1. reaction H2* → 2 H* on Ru/Si-terminated CsCl-type RuSi(110) precovered with 14.4 Si per nm², 0.97 nm² of surface per periodic cell: rev-vdW-DF2 (remark: not checked against measurements; the surface itself rearranges) reaction energy for separately adsorbed reactants and products -0.43 eV
2. α-quartz SiO2(0001) with 9.7 geminal silanols per nm², then modified (added HF: 1.4 per nm²), recoil ejection of H2O from the surface, kick along the outward normal to the group H2O as a whole, which has no covalent bonds to the surface and whose H is outermost, 1.44 nm² cell at 0 K: RPBE on r²SCAN geometries (remark: not checked against measurements) frozen-fragment dissociation energy for loss of neutral H2O 0.43 eV
3. Si(111) with chlorine termination, reaction PH3(g) + Cl* → PH2* + HCl(g) (exchange with a surface group; the two bonds swap partners) at a surface Si atom, calculated in a cell of 1.15 square nanometers: r²SCAN+rVV10 (remark: not checked against measurements) reactant adsorption energy (negative if bound) -0.14 eV, ΔE_rxn (separated reactants → separated products) 0.48 eV
4. single Ni atom adsorbed on 4H-SiC(0001) whose top-layer Si atoms each carry one H: transition-state theory on r²SCAN+rVV10 (remark: this method missed its lab check on barriers) hopping rate per path in the easiest direction at 25 °C 2500 s⁻¹, hopping rate per path in the easiest direction at 100 °C 190000 s⁻¹, hopping rate per path in the easiest direction at 250 °C 2.6e+07 s⁻¹, hopping rate per path in the easiest direction at 400 °C 4e+08 s⁻¹